Simulation summary

| compound | symmetry | system | theory | remark | sum of defect formation energy and basal-plane migration barrier, stoichiometric crystal at 300 °C [eV] | E_a of diffusion along [001], formation energy included, stoichiometric material at 300 °C [eV] |
|---|---|---|---|---|---|---|
| tungsten silicide (WSi₂) | #139 | native Si interstitial (Siᵢ) | RPBE | the same calculation in r2SCAN missed its lab check on diffusion in compounds; may not be converged with the cell's size | 6.03 | 7.73 |